crystal & space group & case & method & remark & result \\
\hline
BW$_{2}$ & I4/mcm & (001) face & the study of adsorption in HSE06 (starting from r²SCAN's structures) & - & adsorption energy of H by HSE06 -0.94 eV \\
AgCuGeTe$_{3}$ & P2$_{1}$/m & (101) face & the study of adsorption in HSE06 (starting from r²SCAN+rVV10's structures) & - & adsorption energy of H by HSE06 0.13 eV; adsorption energy of CO by HSE06 -0.16 eV; adsorption energy of H less that of CO by HSE06 0.29 eV \\
BaCu$_{4}$Ge$_{2}$ & R$\bar{3}$m & (0001) face & the study of adsorption in HSE06 (starting from r²SCAN's structures) & - & adsorption energy of H by HSE06 -0.341 eV; adsorption energy of CO by HSE06 -0.49 eV; adsorption energy of H less that of CO by HSE06 0.15 eV \\
BMgRu & Fddd & (111) face & the study of adsorption in HSE06 (starting from r²SCAN's structures) & on one of two sides that nearly tie & adsorption energy of H by HSE06 -1.145 eV \\